Simulation summary

With PBEsol, we obtain for chlorine substituting for copper at the coincidence interface between Al-terminated θ-CuAl2(001) and Ta-terminated WC-type TaN(0001) (area per solute 1.08 nm², supercell with 3:15 surface cells, rotation angle 15°, in-plane strains in TaN of 0.1% and -3.7%) (remark: not checked against measurements; an idealized interface, with no sites tried inside the TaN; the solute relaxes over 1 Å off that site) a segregation energy from its most stable form, off the lattice sites beside an empty Cu site, in bulk CuAl2 (negative if bound) (most stable site) of -1.75 eV.